Simulation summary

When BiInSe3 (R3m) is calculated with HSE06+D3, the CBM effective mass is 0.18 mₑ.
We ran vdW-DF3-opt1 on Ba2H3Br (P-3m1) and found that its CBM effective mass is 0.53 mₑ.
We ran DFT-LDA on K2ZnH4 (I4/mmm) and found that its CBM effective mass is 0.35 mₑ.
We ran HSE06 hybrid DFT on TeOBr4 (I4/m) and found that its CBM effective mass is 0.57 mₑ.
We ran r²SCAN+rVV10 on MnS6F2 (C2/m) and found that its CBM effective mass is 0.89 mₑ.
We ran rev-vdW-DF2 on Sc2Bi2Sb2Se9 (Cm) (remark: doubtful) and found that its CBM effective mass is 0.86 mₑ.
We ran r2SCAN meta-GGA on B7PAs2Sb4 (R3m) and found that its CBM effective mass is 0.33 mₑ.
When CSe2 (Pbcn) is calculated with TASK (remark: doubtful), the CBM effective mass is 1.68 mₑ.